DFT results

We ran r2SCAN on Au6Ga2Al (space group C2/m) and found that its unscreened plasma energy of free electrons is 6.73 eV, its least unscreened plasma energy over polarisations is 6.19 eV, its plasmonic quality −ε1/ε2 at 633 nm is 1.1, its sunlight absorbed by an opaque piece is 24 %, its daylight through a 10 nm film is 23 % and its width of hyperbolic range is 0.00 eV.